We ran PBEsol ΔSCF on r2SCAN+rVV10 geometries on a C atom (in C9H23HfN3; bonded to H, N and C) of the adsorbed product of the step O-Hf(NEtMe)3* + H → O-Hf(NEtMe)2(NMeCHMe)* + H2 (earlier: Hf(NEtMe)4 binds at O-H and loses NEtMe as HNEtMe) on α-cristobalite SiO2(101) with 4.9 single silanols per nm² (coverage 0.61 per nm²) (remark: not checked against measurements; the product may have lower forms; about the mean of a spin-split line) and found that its core-level C 1s binding-energy shift (relative to C bonded to 2 H, N and C in gaseous Hf(NEtMe)4) is -0.96 eV.